{"formula": "(101)-oriented alpha-cristobalite SiO₂ with a silanol number of 4.9 OH/nm2 (all single silanols)", "case": "reaction O-Ta(NMe2)4* → O-Ta(NMe2)2(NMeCH2)* + HNMe2 (hydrogen transfer between ligands; following O-H* + Ta(NMe2)5 → O-Ta(NMe2)4* + HNMe2; the grafted Ta is bonded to one O of the surface), computational cell spanning 1.63 nm^2", "xc": "transition-state theory on HSE06-D3(BJ)//r2SCAN+rVV10", "remark": "not checked against measurements; a lower path may exist", "base-10 logarithm of the rate constant in s⁻¹ for crossing the activation barrier at 100 °C": -6.2, "base-10 logarithm of the rate constant in s⁻¹ for crossing the activation barrier at 200 °C": -2.2, "base-10 logarithm of the rate constant in s⁻¹ for crossing the activation barrier at 300 °C": 0.5, "base-10 logarithm of the rate constant in s⁻¹ for crossing the activation barrier at 400 °C": 2.3}